the full-Heusler AlNbFe2(110) surface (non-spin-polarized) was studied in r2SCAN meta-GGA, where its work function equals 4.5 eV.

Within r2SCAN meta-GGA, SrBPO5 (strontium borophosphate) [P3121] is found to have a net magnetization of 0.0 μB/atom.